Calculated properties

tungsten silicide (WSi2) (#139), substrate-free layer, 3.12 nm thick, parallel to the (001) plane, 24 atomic layers, both faces Si-terminated and cut 1.29 Å above the next W layer, 300 K, current along [010]; PBEsol + non-self-consistent spin-orbit coupling on rescaled r²SCAN geometries (remark: not checked against measurements); width-normalized ballistic conductance at ΔE_F = -0.2 eV 11.1 G₀/nm; width-normalized ballistic conductance at ΔE_F = -0.1 eV 8.14 G₀/nm; width-normalized ballistic conductance at ΔE_F = +0.1 eV 9.35 G₀/nm; width-normalized ballistic conductance at ΔE_F = +0.2 eV 10.7 G₀/nm
niobium monoarsenide (NbAs) (#109), substrate-free layer, 0.68 nm thick, parallel to the (112) plane, 6 atomic layers, unlike faces with the top one Nb-terminated, with 3.2 Cl atoms/nm² adsorbed in an ordered layer on the top face, 300 K, current along [11-1]; r²SCAN (remark: not checked against measurements; magnetic here, unlike the bulk, perhaps spuriously; functionals differ widely on its moments; very sensitive to the Fermi level); width-normalized ballistic conductance at ΔE_F = -0.2 eV 0.773 G₀/nm; width-normalized ballistic conductance at ΔE_F = -0.1 eV 0.336 G₀/nm; width-normalized ballistic conductance at ΔE_F = +0.1 eV 1.57 G₀/nm; width-normalized ballistic conductance at ΔE_F = +0.2 eV 2.46 G₀/nm
tantalum monoarsenide (TaAs) (#109), substrate-free layer, 0.59 nm thick, parallel to the (001) plane, 4 atomic layers, unlike faces with the top one Ta-terminated, with 8.4 O atoms/nm² adsorbed in an ordered layer on the top face, 300 K, current along the more conductive in-plane <100> axis; r²SCAN (remark: not checked against measurements); width-normalized ballistic conductance 3.99 G₀/nm; ballistic conductance per unit cross-sectional area 0.527 ×10¹⁵ S/m²; ballistic conductance per unit area relative to bulk 12.9; relative conductivity σ/σ_bulk (constant-τ approximation, same τ for both) 13.5
Os (P63/mmc), free-standing 1.08 nm thick (0001) film, 5 atomic layers, with 7.7 H atoms/nm² adsorbed in an ordered layer on the top face, 300 K, current along [11-20]; RPBE on rescaled r²SCAN geometries (remark: not checked against measurements); width-normalized ballistic conductance at ΔE_F = -0.2 eV 16.3 G₀/nm; width-normalized ballistic conductance at ΔE_F = -0.1 eV 17.7 G₀/nm; width-normalized ballistic conductance at ΔE_F = +0.1 eV 18.2 G₀/nm; width-normalized ballistic conductance at ΔE_F = +0.2 eV 18.6 G₀/nm
OsSi (Pm-3m), free-standing 1.91 nm thick (100) film, 13 atomic layers, both faces Si-terminated, 300 K, current along [011]; PBEsol on rescaled r²SCAN geometries (remark: not checked against measurements; functionals differ widely on its moments); width-normalized ballistic conductance at ΔE_F = -0.2 eV 15.9 G₀/nm; width-normalized ballistic conductance at ΔE_F = -0.1 eV 16.0 G₀/nm; width-normalized ballistic conductance at ΔE_F = +0.1 eV 12.7 G₀/nm; width-normalized ballistic conductance at ΔE_F = +0.2 eV 11.2 G₀/nm
niobium monophosphide (NbP) (#109), substrate-free layer, 1.09 nm thick, parallel to the (112) plane, 10 atomic layers, unlike faces with the top one Nb-terminated, with 3.4 H atoms/nm² adsorbed in an ordered layer on the top face, 300 K, current along [11-1]; RPBE on rescaled r²SCAN geometries (remark: not checked against measurements; functionals differ widely on its moments); width-normalized ballistic conductance at ΔE_F = -0.2 eV 1.94 G₀/nm; width-normalized ballistic conductance at ΔE_F = -0.1 eV 1.79 G₀/nm; width-normalized ballistic conductance at ΔE_F = +0.1 eV 2.97 G₀/nm; width-normalized ballistic conductance at ΔE_F = +0.2 eV 2.77 G₀/nm
CuAl2 (I4/mcm), free-standing 0.75 nm thick (101) film, 12 atomic layers, both faces Al-terminated and cut 0.34 Å above the next Cu layer, with 4.3 F atoms/nm² adsorbed in an ordered layer on the top face, 300 K, current along [010]; r²SCAN (remark: not checked against measurements); width-normalized ballistic conductance 6.14 G₀/nm; ballistic conductance per unit cross-sectional area 0.635 ×10¹⁵ S/m²; ballistic conductance per unit area relative to bulk 0.684; relative conductivity σ/σ_bulk (constant-τ approximation, same τ for both) 0.337; ballistic conductance normalized to the clean-film value in the same crystallographic direction 0.945
ditungsten nitride (W2N) (#141), substrate-free layer, 0.64 nm thick, parallel to the (100) plane, 3 atomic layers, 300 K, current along [001]; r²SCAN (remark: not checked against measurements); width-normalized ballistic conductance 4.40 G₀/nm; ballistic conductance per unit cross-sectional area 0.529 ×10¹⁵ S/m²; ballistic conductance per unit area relative to bulk 0.733; relative conductivity σ/σ_bulk (constant-τ approximation, same τ for both) 0.463
Co (P63/mmc), free-standing 0.79 nm thick (0001) film, 4 atomic layers, with 9.6 Cl atoms/nm² adsorbed in an ordered layer on the top face, 300 K, current along [11-20]; GGA-PBEsol (remark: not checked against measurements; a lower magnetic state may have been missed; the adsorbed atoms are so close that they probably repel and overlap); width-normalized ballistic conductance at ΔE_F = -0.2 eV 9.08 G₀/nm; width-normalized ballistic conductance at ΔE_F = -0.1 eV 8.96 G₀/nm; width-normalized ballistic conductance at ΔE_F = +0.1 eV 10.8 G₀/nm; width-normalized ballistic conductance at ΔE_F = +0.2 eV 11.3 G₀/nm
Ru2Al3 (I4/mmm), free-standing 0.65 nm thick (110) film, 3 atomic layers, 300 K, current along [1-10]; PBEsol + non-self-consistent spin-orbit coupling on rescaled r²SCAN geometries (remark: not checked against measurements); width-normalized ballistic conductance 5.10 G₀/nm; ballistic conductance per unit cross-sectional area 0.606 ×10¹⁵ S/m²; ballistic conductance per unit area relative to bulk 1.19; relative conductivity σ/σ_bulk (constant-τ approximation, same τ for both) 0.814
TaSi2 (P6222), free-standing 0.78 nm thick (10-10) film, 11 atomic layers, both faces Si-terminated and cut 0.66 Å above the next Si layer, 300 K, current along [1-210]; r²SCAN (remark: not checked against measurements); width-normalized ballistic conductance at ΔE_F = -0.2 eV 4.08 G₀/nm; width-normalized ballistic conductance at ΔE_F = -0.1 eV 2.48 G₀/nm; width-normalized ballistic conductance at ΔE_F = +0.1 eV 2.99 G₀/nm; width-normalized ballistic conductance at ΔE_F = +0.2 eV 2.24 G₀/nm
titanium disilicide (TiSi2) (#70), substrate-free layer, 1.24 nm thick, parallel to the (010) plane, with a the shortest axis and c the longest, 18 atomic layers, both faces Si-terminated and cut 0.72 Å above the next Ti layer, with 4.9 O atoms/nm² adsorbed in an ordered layer on the top face, 300 K, current along [10-1]; RPBE on rescaled r²SCAN geometries (remark: not checked against measurements); width-normalized ballistic conductance 6.64 G₀/nm; ballistic conductance per unit cross-sectional area 0.412 ×10¹⁵ S/m²; ballistic conductance per unit area relative to bulk 0.716; relative conductivity σ/σ_bulk (constant-τ approximation, same τ for both) 0.494; ballistic conductance normalized to the clean-film value in the same crystallographic direction 0.903
Pt2Si (I4/mmm), free-standing 0.4 nm thick (001) film, 3 atomic layers, both faces Si-terminated, 300 K, current along [110]; PBEsol on rescaled r²SCAN geometries (remark: not checked against measurements); width-normalized ballistic conductance at ΔE_F = -0.2 eV 1.68 G₀/nm; width-normalized ballistic conductance at ΔE_F = -0.1 eV 1.49 G₀/nm; width-normalized ballistic conductance at ΔE_F = +0.1 eV 1.60 G₀/nm; width-normalized ballistic conductance at ΔE_F = +0.2 eV 1.64 G₀/nm